Simulation summary

ZrCp(NMe2)3 adsorbed on fluorinated rutile SnO2(110), with 4.7 terminal F and 4.7 bridging F per nm² (coverage 0.78 per nm², reacted: its Zr on 2 F, rearranged, and in the adsorbate 5 Zr-C bonds opened and 1 C-N bond formed) was studied in r2SCAN+rVV10 (remark: not checked against measurements; electrons probably enter the slab's conduction band, so it's sensitive to the cell and method; depends on the slab's thickness; other products may be lower), where its reactive adsorption energy from the gas (negative if exothermic) equals -3.02 eV.
Within HSE06-D3(BJ)//r2SCAN+rVV10 with a ωB97M-V cluster correction, the etch step (*O)3SiF + HF(g) + H2O(g) → (*O)2SiF2 + *OH + H2O(g) (HF breaking the Si-O back bond, with H2O as the proton's relay; once the site has reacted with 1 HF) on bare α-quartz SiO2(0001), closed by siloxane bridges (1.44 nm² cell) (remark: not checked against measurements; a better way to the gas may need less) is found to have an E_des of the gaseous product of 0.47 eV.
Within DFT-r2SCAN, Si-site Cl at the coincidence heterointerface of NiSi2(111) and cubic (3C) SiC(111) with both surfaces terminated by Si (one solute atom per 1.13 nm², matched at 9:13 surface cells, rotated by 13.9°, SiC strained by 2.9% and 2.9%) (remark: not checked against measurements; an idealized interface, with no sites tried inside the SiC; the conductor would break within itself first) is found to have an E_seg^FS, substitutional solute from bulk NiSi2 to the NiSi2 fracture surface (negative = bound) of -3.10 eV.
Ti on Si's site next to interstitial C in 4H-SiC (P63mc) (in its lowest form at each charge) was studied in DD-r2SCAN (remark: not checked against measurements), where its P_min (q = 0), lowest principal value of the elastic dipole tensor P_ij (P > 0 for expansion) equals 9.0 eV, its intermediate eigenvalue of the elastic dipole tensor in charge state 0 (positive for lattice expansion) equals 20.6 eV and its P_1 in the 0 charge state (elastic dipole principal values ordered P_1 ≥ P_2 ≥ P_3, positive for dilatation of the crystal) equals 38.2 eV.
Within optB86b-vdW on r2SCAN geometries, vacancy-assisted Li migration in Ni2Si (dinickel silicide) (Pnma, #62) (on Ni's site, paired with a vacancy of Ni, axes b < a < c) (remark: not checked against measurements; activation energies built on it missed their lab check) is found to have a migration barrier E_m (∥ [010]) of 1.32 eV, an upper-bound migration barrier for diffusion in the (001) plane of 1.36 eV, an upper-bound activation energy for migration in three dimensions of 1.50 eV and an energy of the highest solute–vacancy exchange transition state above the lowest-energy solute–vacancy pair of 1.32 eV.
the gas-phase reaction RhCl(PF3)2 + H2 → RhH(PF3)2 + HCl was studied in transition-state theory on ωB97M(2)//ωB97M-V (remark: not checked against measurements; the saddle lies below the separated products; oxidative addition wasn't searched), where its base-10 logarithm of the per-molecule reaction rate in s⁻¹ at 200 °C and p(co-reactant) = 100 Pa equals -1.4, its base-10 logarithm of the per-molecule reaction rate in s⁻¹ at 300 °C and p(co-reactant) = 100 Pa equals 0.4 and its base-10 logarithm of the per-molecule reaction rate in s⁻¹ at 400 °C and p(co-reactant) = 100 Pa equals 1.6.
CuBe (Pm-3m) (in shear on (112) along [-1-11], other stresses relaxed) was studied in DFT-r2SCAN (remark: the structure may change to another form before the highest stress), where its minimum acoustic wave modulus ρv_min² (28% shear strain) equals 11.4 GPa.
Within optB88-vdW//rev-vdW-DF2, CH2CH2I adsorbed on PF3-precovered Ru(0001) with 2.9 PF3 per nm² (1.02 nm² cell) (remark: the same calculation in rev-vdW-DF2 missed its lab check on clean surfaces; an adsorbed state may be short-lived) is found to have a ΔE_form with CH4, HI and H2 gases as the energy reference of 0.23 eV.